First-principles data

tetragonal BaTiO3, Li_Ba; DD-RSH-CAM (remark: the perfect host is probably unstable at 0 K); shortest Li–O separation, defect charge +1 1.95 angstrom; distance of the Li atom from the lattice site, charge +1 0.91 angstrom; shortest Li–O separation, defect charge -1 2.06 angstrom; distance of the Li atom from the lattice site, charge -1 1.17 angstrom